Calculated properties

Formula; Case; Theory; Remark; Result
N DB (neighbors: 2 Ga, 1 Al) with F added, close to the interface between Al2O3 and Al0.25Ga0.75N(0001); in the Al0.25Ga0.75N, 1.3 Å away from interface 2 with Al2O3, nitrogen face (000-1); HSE; "one site in one model; the site was built around H, so may be tight; a lower structure may be missing; the passivant doesn't stay bonded at the defect; the defect moves or rebonds away from this site; not checked against measurements"; "passivation reaction energy relative to F2 molecules, with the Fermi level at Al0.25Ga0.75N midgap (negative if exothermic) -1.79 eV; defect passivation reaction energy from HF evolving 1/2 H2, exothermic negative, EF at midgap of Al0.25Ga0.75N 1.12 eV"
V_O–F complex near the SiO2/4H-SiC(11-20) interface; a-SiO2 side of interface 1, d = 0.6 Å; r²SCAN; "one site in one model; not checked against measurements"; "passivation reaction energy referenced to F2 molecules, with the Fermi level at midgap of 4H-SiC (negative = exothermic) -3.85 eV; passivation energy ΔE_pass with HF as precursor and 1/2 H2 as by-product (negative = exothermic), EF at midgap of 4H-SiC -1.03 eV"